Calculated properties

| crystal | space group | theory | result |
|---|---|---|---|
| K2Cu3PdF12 | C2 | r2SCAN | electron mass (normal to the bc plane) 5.7 m_e; electron mass (along b) 9.0 m_e; electron mass (along c) 18 m_e |
| C11H16O2 | P21, monoclinic | r2SCAN+rVV10 | electron mass (along b) 5.7 m_e; electron mass (along a) 7.8 m_e |
| C4H8N3O3P | P21, monoclinic | r2SCAN+rVV10 | electron mass (along a) 0.90 m_e; electron mass (normal to the ab plane) 2.0 m_e; electron mass (along b) 18 m_e |
| SrHf4N6 | Cmcm | r2SCAN | electron mass (along a) 0.35 m_e; electron mass (along b) 1.1 m_e; electron mass (along c) 1.7 m_e |
| Ni2Ge3O8 | C2/m, monoclinic | r2SCAN+U | electron mass (along b) 0.37 m_e; electron mass (at 23° from c) 0.40 m_e; electron mass (at 23° from the normal to the bc plane) 0.49 m_e |
| CoGeOS | P21/m, monoclinic | r2SCAN+rVV10 | electron mass (along b) 1.2 m_e; electron mass (along a) 1.3 m_e |
| FeCo2F6 | C2/m, monoclinic | r2SCAN+U | electron mass (along c) 21 m_e |
| NbScO4 | I41/a, tetragonal | r2SCAN | electron mass (in the ab plane) 1.7 m_e; electron mass (along c) 46 m_e |
| Na2AcAlH8 | P2/m | r2SCAN | electron mass (at 11° from a) 0.26 m_e; electron mass (at 11° from the normal to the ab plane) 0.92 m_e; electron mass (along b) 1.8 m_e |
| BaMn2Si2O7 | C2/c | r2SCAN+U | electron mass (along b) 0.44 m_e; electron mass (at 21° from a) 0.45 m_e; electron mass (at 7° from [101]) 0.46 m_e |
| InSrF5 | C2/c, monoclinic | r2SCAN | electron mass (at 20° from [101]) 0.54 m_e; electron mass (at 6° from [10−1]) 0.56 m_e; electron mass (along b) 0.64 m_e |
| MoTi2Ba3O9 | C2/m, monoclinic | r2SCAN+U | electron mass (along b) 0.44 m_e; electron mass (at 20° from [101]) 0.46 m_e |
| AcYRb2Se4 | P2/m, monoclinic | r2SCAN+rVV10 | electron mass (along b) 0.53 m_e; electron mass (at 2° from a) 0.54 m_e; electron mass (at 2° from the normal to the ab plane) 0.78 m_e |
| InHgKF6 | P-31c, trigonal | r2SCAN | electron mass (in the ab plane) 0.66 m_e; electron mass (along c) 0.95 m_e |
| Ca3O6S | Cmc21, orthorhombic | r2SCAN | electron mass (along c) 0.48 m_e; electron mass (along a) 0.60 m_e; electron mass (along b) 0.60 m_e |
| Tl3Pb2SbS6 | C2/m | r2SCAN+rVV10 | electron mass (at 3° from a) 0.29 m_e; electron mass (at 3° from the normal to the ab plane) 0.57 m_e; electron mass (along b) 0.64 m_e |
| Sn2O3 | C2/m, monoclinic | r2SCAN+rVV10 | electron mass (at 13° from the normal to the bc plane) 0.31 m_e; electron mass (along b) 0.39 m_e; electron mass (at 13° from c) 0.45 m_e |
| C20H28CoNa2O26 | P-1 | r2SCAN+U+rVV10 | electron mass (along a) 2.3 m_e; electron mass (normal to the ab plane) 36 m_e |
| KMnF4·H2O | C2/c | r2SCAN+U | electron mass (along b) 8.3 m_e |
| Sn2Ni2NbSc | R3m, rhombohedral | r2SCAN | electron mass (in the ab plane) 0.84 m_e; electron mass (along c) 0.85 m_e |
| CuLaSe2 | P3m1, trigonal | r2SCAN+rVV10 | electron mass (in the ab plane) 0.77 m_e; electron mass (along c) 4.6 m_e |
| Cs2LaPrSe4 | P2/m | r2SCAN+rVV10 | electron mass (along b) 0.52 m_e; electron mass (at 8° from a) 0.54 m_e; electron mass (at 8° from the normal to the ab plane) 0.64 m_e |
| C9H14O2 | P21, monoclinic | r2SCAN+rVV10 | electron mass (along b) 3.0 m_e; electron mass (at 2° from a) 15 m_e |
| MgK3H5 | I4/mcm, tetragonal | r2SCAN | electron mass (in the ab plane) 1.1 m_e; electron mass (along c) 0.61 m_e |
| Rb2MgZr2Se6 | C2/m | r2SCAN+rVV10 | electron mass (at 2° from a) 0.68 m_e; electron mass (along b) 0.73 m_e; electron mass (at 2° from the normal to the ab plane) 2.9 m_e |
| Rb4Ag2BiAs | Amm2 | r2SCAN+rVV10 | electron mass (along a) 0.23 m_e; electron mass (along c) 0.28 m_e; electron mass (along b) 0.30 m_e |
| CrRbO3Cl | P21/c, monoclinic | r2SCAN | electron mass (along b) 5.4 m_e; electron mass (at 15° from [101]) 17 m_e; electron mass (at 15° from [10−1]) 25 m_e |
| C7H17NO2Si | P21, monoclinic | r2SCAN+rVV10 | electron mass (along b) 2.9 m_e; electron mass (at 4° from a) 4.2 m_e; electron mass (at 4° from the normal to the ab plane) 12 m_e |
| Sc2O2S | Fddd, orthorhombic | r2SCAN | electron mass (along c) 0.71 m_e; electron mass (along a) 1.7 m_e; electron mass (along b) 1.8 m_e |
| C7H9BrCuN | C2/c, monoclinic | r2SCAN+rVV10 | electron mass (at 25° from the normal to the ab plane) 1.6 m_e; electron mass (along b) 2.0 m_e; electron mass (at 4° from [10−1]) 2.6 m_e |
| MgAg2Cs2Br6 | R-3m, rhombohedral | r2SCAN+rVV10 | electron mass (in the ab plane) 0.24 m_e; electron mass (along c) 0.46 m_e |
| Rb2Sn3Cl8 | C2/m | r2SCAN+rVV10 | electron mass (along b) 0.61 m_e; electron mass (at 3° from c) 0.80 m_e; electron mass (at 3° from the normal to the bc plane) 1.9 m_e |